Simulation summary

A (0001) thin film of NbSi2 (about 13 Å thick, with Hf for the outermost Nb) was studied in DFT-PBE, where its electronic DOS in a window of about ±0.2 eV centered on the Fermi energy equals 0.572 states/eV per atom.
A (0 1 0) slab of TaTiSi4 in Amm2 (5.3 Å film) was studied in DFT-PBEsol, where its electronic DOS in a window of about ±0.2 eV centered on the Fermi energy equals 0.632 states/eV per atom.
Within DFT (LDA), a (0 1 0) slab of WHfO4 in Cmmm (7.0 Å film) is found to have an electronic DOS in a window of about ±0.2 eV centered on the Fermi energy of 0.712 states/eV per atom.
AlAu4 in R-3m was studied in DFT-PBEsol (remark: doubtful), where its electronic DOS in a window of about ±0.2 eV centered on the Fermi energy equals 0.316 states/eV per atom.